DFT results

Calculations on orthorhombic NbPd2 in #71 with r2SCAN yield an a of 2.831 Å, a b lattice parameter of 3.924 Å, a unit cell dimension c of 8.412 Å, a density of 10.86 g/cm^3, an average distance from each atom to its closest neighbor of 2.795 Å and a min. Nb–1NN distance of 2.795 Å.